compound  system  method  remark  result
oxidation of a model Si(100) site by ClO⁻ in water (Si-Si bond of SiHF-Si, edge of a Si10 cage with H caps)  reactants plus 3 explicit H2O, etchant conc. 1 M, multistep oxidative route  PBE0-D3(BJ)/SMD//B3LYP-D4  this method missed its lab check  G(reactant complex) − G(separated reactants) at 25 °C 36.5 kJ/mol; ΔG‡(TS1) vs. separated reactants (Si–O formation, 25 °C) 44.9 kJ/mol; ΔG_IM relative to the sum of the isolated reactants (adduct intermediate, T = 25 °C) 2.8 kJ/mol; Gibbs energy of the second transition state relative to the separated reactants (Si-O forms, Si-Si breaks and O-Cl breaks, 25 °C) 20.2 kJ/mol; ΔG_PC relative to isolated reactants (T = 25 °C) -431.6 kJ/mol
the aqueous cleavage of the Si-Si bond of Si(SiH3)(OH)2-SiH3 (a cluster model of silicon) by water (helped by HF)  3 further explicit waters, etchant at 1 mol/L, direct path with no adduct  PBE0-D3(BJ)/SMD//B3LYP-D4  this method missed its lab check  G(reactant complex) − G(separated reactants) at 25 °C 14.4 kJ/mol
rupture of the Si–N linkage of Si(OH)3-NHSi(OH)3, a molecular model of silicon nitride, by HF together with HCl in aqueous medium  extra explicit H2O: 3, etchant: 1 mol/L, preassociated, mechanism: associative  ωB97M-V/SMD//B3LYP-D4  this method missed its lab check  G(reactant complex) − G(separated reactants) at 25 °C 8.0 kJ/mol; Gibbs free energy of the first transition state (Si-F bond formation and H transfer) relative to the separated reactants at 25 °C 10.6 kJ/mol; ΔG_IM relative to the sum of the isolated reactants (adduct intermediate, T = 25 °C) -33.0 kJ/mol; Gibbs free energy change ΔG on going from the separated reactants to the second TS (Si–N scission) at 25 °C -18.2 kJ/mol; ΔG_PC relative to isolated reactants (T = 25 °C) -81.5 kJ/mol
Ge-Ge bond cleavage in Ge(GeH3)3-GeH3 (a cluster model of germanium) by NH2O⁻ in aqueous solution  3 additional explicit water molecules, 1 M etchant, direct pathway without adduct formation  LC-ωPBE-D3(BJ)/SMD//B3LYP-D4  this method missed its lab check  G(reactant complex) − G(separated reactants) at 25 °C 24.9 kJ/mol; free energy at 25 °C of the bond-cleaved intermediate with a new group on the centre, relative to the isolated reactants 103.9 kJ/mol; ΔG of TS2 vs. separated reactants (H transfer, 25 °C) 142.2 kJ/mol; ΔG_PC relative to isolated reactants (T = 25 °C) 63.6 kJ/mol
hydrolytic cleavage of the cadmium–tellurium bond of the CdTe model compound Cd(OH)(H2O)2-TeH by H3O⁺ in aqueous acid  explicit solvation by 3 extra waters, 1 molar etchant, hydrolytic mechanism  ωB97M-V/C-PCM//B3LYP-D4  this method missed its lab check; a structure keeps a stray imaginary mode; includes the metal's uptake of water; the metal may hold too few waters  G(reactant complex) − G(separated reactants) at 25 °C -53.9 kJ/mol; free-energy barrier from the separated reactants for Cd–O bond formation and Cd–Te bond cleavage at 25 °C -11.6 kJ/mol; ΔG_PC relative to isolated reactants (T = 25 °C) -19.5 kJ/mol
the aqueous cleavage of the Si-O bond of SiF3-OSn(OH)3 (a cluster model of a silicate of Sn) by water  3 further explicit waters, in pure water, associative path  ωB97M-V/SMD//B3LYP-D4  this method missed its lab check; includes the metal's uptake of water; the metal may hold too few waters; forms with a further bridge, which can be much lower, were left out  G(reactant complex) − G(separated reactants) at 25 °C -49.9 kJ/mol; ΔG‡(TS1) vs. separated reactants (Si–O formation, 25 °C) -23.7 kJ/mol; Gibbs free energy of the first intermediate (adduct) relative to the separated reactants at 25 °C -28.9 kJ/mol; ΔG(separated reactants → adduct Int2) at 25 °C -43.2 kJ/mol; Gibbs energy ΔG of transition state 3 (involving 2 hydrogen transfers) at 25 °C referenced to the reactants at infinite separation -9.8 kJ/mol; G(INT3, adduct) − G(separated reactants) at 25 °C -34.4 kJ/mol
reaction of HF with ScF2(H2O)–NHSc(OH)2(H2O) (model compound for ScN) that cleaves the Sc–N linkage in aqueous solution  3 extra explicit H2O, [etchant] = 1 M, incoming ligand coordinates to the metal first  ωB97M-V/C-PCM//B3LYP-D4  this method missed its lab check; includes the metal's uptake of water; the metal may hold too few waters; forms with a further bridge, which can be much lower, were left out  G(reactant complex) − G(separated reactants) at 25 °C -118.6 kJ/mol; ΔG‡(TS1) vs. separated reactants (Sc–F formation, 25 °C) -100.3 kJ/mol; Gibbs free energy of the intermediate (bond intact, new non-water ligand on the metal) relative to the separated reactants at 25 °C -163.2 kJ/mol; ΔG(TS2, Sc–N cleavage + H transfer) vs. separated reactants at 25 °C -105.4 kJ/mol; ΔG_PC relative to isolated reactants (T = 25 °C) -218.5 kJ/mol
Si-O bond-breaking step in wet etching of Hf silicate by aqueous H3PO4 (cluster model SiF3-OHf(OH)3)  plus 3 explicit H2O, etchant conc. 1 M, proceeding associatively  ωB97M-V/C-PCM//B3LYP-D4  this method missed its lab check; includes the metal's uptake of water; the metal may hold too few waters; forms with a further bridge, which can be much lower, were left out  G(reactant complex) − G(separated reactants) at 25 °C -80.3 kJ/mol; ΔG‡(TS1) vs. separated reactants (Si–O formation, 25 °C) -50.1 kJ/mol; Gibbs free energy of the first intermediate (adduct) relative to the separated reactants at 25 °C -66.4 kJ/mol; ΔG of TS2 vs. separated reactants (H transfer, 25 °C) -30.9 kJ/mol; ΔG(separated reactants → adduct Int2) at 25 °C -49.9 kJ/mol; ΔG(TS3, Si–O cleavage) vs. separated reactants at 25 °C -19.1 kJ/mol
reaction of H3PO4 with Al(OH)F(H2O)–NHAl(OH)2(H2O) (model compound for AlN) that cleaves the Al–N linkage in aqueous solution  3 extra explicit H2O, [etchant] = 1 M, incoming ligand coordinates to the metal first  ωB97M-V/C-PCM//B3LYP-D4  this method missed its lab check; includes the metal's uptake of water; the metal may hold too few waters; forms with a further bridge, which can be much lower, were left out  G(reactant complex) − G(separated reactants) at 25 °C -23.5 kJ/mol; ΔG‡(TS1) vs. separated reactants (Al–O formation, 25 °C) -24.7 kJ/mol; Gibbs free energy of the intermediate (bond intact, new non-water ligand on the metal) relative to the separated reactants at 25 °C -86.8 kJ/mol; ΔG_PC relative to isolated reactants (T = 25 °C) -118.3 kJ/mol
aqueous cleavage of the Si-O bond of the silicon oxynitride cluster model Si(NH2)(OH)2-OSiH3 by HF2⁻ with NH4⁺  extra explicit H2O: 3, etchant: 1 mol/L, preassociated, mechanism: associative  r2SCAN-D4/SMD//B3LYP-D4  this method missed its lab check  G(reactant complex) − G(separated reactants) at 25 °C -7.4 kJ/mol; ΔG‡(TS1) vs. separated reactants (Si–F formation, 25 °C) 10.5 kJ/mol; Gibbs free energy of the first intermediate (adduct) relative to the separated reactants at 25 °C -37.5 kJ/mol; ΔG of TS2 vs. separated reactants (Si–F formation, 25 °C) 8.9 kJ/mol; ΔG(separated reactants → adduct Int2) at 25 °C -33.9 kJ/mol; ΔG(TS3, Si–O cleavage) vs. separated reactants at 25 °C 17.6 kJ/mol
wet-etch step in which HF and H3O⁺ in water jointly break the Ga-N bond of the GaN cluster model Ga(OH)2(H2O)-NHGa(OH)2(H2O)  3 extra explicit H2O, [preassociated etchant] = 1 M, via initial coordination of the entering group to the metal  ωB97M-V/SMD//B3LYP-D4  this method missed its lab check; includes the metal's uptake of water; the metal may hold too few waters; forms with a further bridge, which can be much lower, were left out  G(reactant complex) − G(separated reactants) at 25 °C -57.4 kJ/mol; ΔG‡(TS1) vs. separated reactants (Ga–F formation, 25 °C) -25.0 kJ/mol; Gibbs free energy of the intermediate (bond intact, new non-water ligand on the metal) relative to the separated reactants at 25 °C -75.1 kJ/mol; ΔG_PC relative to isolated reactants (T = 25 °C) -90.2 kJ/mol
the aqueous cleavage of the In-Sb bond of In(OH)2(H2O)-SbH2 (a cluster model of InSb) by acid hydrolysis with H3O⁺  3 further explicit waters, etchant at 1 mol/L, hydrolysis  LC-ωPBE-D3(BJ)/SMD//B3LYP-D4  this method missed its lab check; includes the metal's uptake of water; the metal may hold too few waters  G(reactant complex) − G(separated reactants) at 25 °C -36.8 kJ/mol; free energy of the intermediate with respect to the isolated reactants at 25 °C (bond unbroken, no new group on the metal center except water) 22.4 kJ/mol; Gibbs free energy change ΔG on going from the separated reactants to the second TS (In–Sb scission) at 25 °C 39.0 kJ/mol; ΔG_PC relative to isolated reactants (T = 25 °C) 15.3 kJ/mol